formula; symmetry; case; theory; remark; result
PbCo2ZrO6; P4/mmm, tetragonal; -; GGA-PBEsol; -; density of states within about 0.2 eV of the Fermi energy 0.478 states/eV per atom
MoVP2Cl2; P-6m2; -; LDA; -; density of states within about 0.2 eV of the Fermi energy 0.814 states/eV per atom
AgBi2; P6/mmm, hexagonal; -; PBE+D3; -; "density of states within about 0.2 eV of the Fermi energy 0.442 states/eV per atom; Fermi velocity averaged over the Fermi surface 9.315 10⁵ m/s"
TiMoS4; P-6m2, hexagonal; +2.25% [11-20]/[1-100] shear strain; PBE+D3(BJ); doubtful; density of states within about 0.2 eV of the Fermi energy 0.192 states/eV per atom
Cu2In; P63/mmc; on the lattice of Ag2In; GGA-PBE; -; density of states within about 0.2 eV of the Fermi energy 0.282 states/eV per atom
FeCoB2; P21/m; +1.2% shear strain between [100] and [010]; GGA-PBEsol; -; "density of states within about 0.2 eV of the Fermi energy 0.668 states/eV per atom; electron spin polarization in an energy window around E_F -67.26 %; largest local spin magnetic moment μ_spin 0.978 Bohr magnetons; elastic strain energy 0.666 meV atom⁻¹; shear component of the stress tensor 2.365 GPa"
Zn3TlPAs2; P-6m2, hexagonal; +1% (0001) biaxial strain; TPSS; -; density of states within about 0.2 eV of the Fermi energy 0.522 states/eV per atom
Ru2Nb3N5; R-3m, rhombohedral; -; GGA-PBE; -; density of states within about 0.2 eV of the Fermi energy 0.325 states/eV per atom
CoNi2Si6; P-3m1, trigonal; -4.5% (0001) biaxial strain; GGA-PBEsol; -; "density of states within about 0.2 eV of the Fermi energy 0.156 states/eV per atom; elastic strain energy 69.46 meV atom⁻¹; average in-plane stress (tensile positive) -20.54 GPa"
TaVCN; R3m; -; rSCAN; -; "density of states within about 0.2 eV of the Fermi energy 0.406 states/eV per atom; Fermi velocity averaged over the Fermi surface 4.816 10⁵ m/s"
Hf3SSe4Te; P3m1, trigonal; -; PBE+D3(BJ); -; density of states within about 0.2 eV of the Fermi energy 0.147 states/eV per atom
AlTaSe4; P2/m, monoclinic; cell parameters taken from GaTaSe4; PBE+D3(BJ); -; density of states within about 0.2 eV of the Fermi energy 0.234 states/eV per atom
LiAg2Ge; Fm-3m, cubic; -; LDA (VWN); -; "density of states within about 0.2 eV of the Fermi energy 0.245 states/eV per atom; Fermi velocity averaged over the Fermi surface 10.14 10⁵ m/s"
Ir3Te5Se; Cm, monoclinic; -; GGA-PBE; -; density of states within about 0.2 eV of the Fermi energy 0.199 states/eV per atom
Ti3SeS2; P-6m2, hexagonal; -0.5% axial strain in the [0001] direction; GGA-PBE; doubtful; density of states within about 0.2 eV of the Fermi energy 0.229 states/eV per atom
WCrB8; C2/m, monoclinic; -4.5% (100) biaxial strain; GGA-PBE; -; "density of states within about 0.2 eV of the Fermi energy 0.103 states/eV per atom; elastic strain energy 71.14 meV atom⁻¹; average in-plane stress (tensile positive) -33.46 GPa"
Al2Cu; P4/mmm, tetragonal; -; PBE+D3(BJ); -; "density of states within about 0.2 eV of the Fermi energy 0.301 states/eV per atom; Fermi velocity averaged over the Fermi surface 10.64 10⁵ m/s"
Si2CGe; Pmn2_1, orthorhombic; -0.75% (001) biaxial strain; revPBE+D3(BJ)+SOC; -; density of states within about 0.2 eV of the Fermi energy 0.141 states/eV per atom
Sr2TiNbO6; P4/mmm, tetragonal; -; GGA-PBEsol; -; density of states within about 0.2 eV of the Fermi energy 0.196 states/eV per atom
FeCo4; I4/mmm; +2% uniaxial strain along [100], other dimensions held; GGA-PBE; -; "density of states within about 0.2 eV of the Fermi energy 0.944 states/eV per atom; electron spin polarization in an energy window around E_F -61.86 %; largest local spin magnetic moment μ_spin 2.525 Bohr magnetons"
LaIrSi3; I4mm, tetragonal; -2% (001) biaxial strain; r²SCAN; -; "density of states within about 0.2 eV of the Fermi energy 0.288 states/eV per atom; elastic strain energy 10.95 meV atom⁻¹; average in-plane stress (tensile positive) -4.981 GPa"
MnP-type ruthenium arsenide; -; -; r²SCAN; -; density of states within about 0.2 eV of the Fermi energy 0.673 states/eV per atom
CuZn3; P6_3/mmc, hexagonal; -; GGA-PBEsol; -; density of states within about 0.2 eV of the Fermi energy 0.219 states/eV per atom
HfW2N3; P-3m1; at 16 GPa; revPBE; -; density of states within about 0.2 eV of the Fermi energy 0.395 states/eV per atom
HfVN2; P4/mmm, tetragonal; -; r²SCAN; -; "density of states within about 0.2 eV of the Fermi energy 0.348 states/eV per atom; Fermi velocity averaged over the Fermi surface 4.923 10⁵ m/s"
Mn2CoNi; P2/m, monoclinic; +2.4% (001) biaxial strain; r²SCAN; -; "density of states within about 0.2 eV of the Fermi energy 1.661 states/eV per atom; Fermi velocity averaged over the Fermi surface 2.491 10⁵ m/s"
MnFePd6; P4/mmm, tetragonal; -; GGA-PBEsol; -; "density of states within about 0.2 eV of the Fermi energy 0.728 states/eV per atom; electron spin polarization in an energy window around E_F -8.04 %; largest local spin magnetic moment μ_spin 3.826 Bohr magnetons"
GeTaCSn; Pmm2, orthorhombic; -; GGA-PBE; -; "density of states within about 0.2 eV of the Fermi energy 0.567 states/eV per atom; Fermi velocity averaged over the Fermi surface 4.640 10⁵ m/s"
GeSi6C; Pm, monoclinic; +3% (010) biaxial strain; GGA-PBEsol; doubtful; density of states within about 0.2 eV of the Fermi energy 0.132 states/eV per atom
ZrTaMoSi6; P2; -; PW91; -; density of states within about 0.2 eV of the Fermi energy 0.306 states/eV per atom
cubic perovskite CaNbO3; Pm-3m; -; GGA-PBE; doubtful; density of states within about 0.2 eV of the Fermi energy 0.238 states/eV per atom
FeB-type hafnium monosilicide; -; +2% axial strain in the [100] direction; LAK; -; density of states within about 0.2 eV of the Fermi energy 0.204 states/eV per atom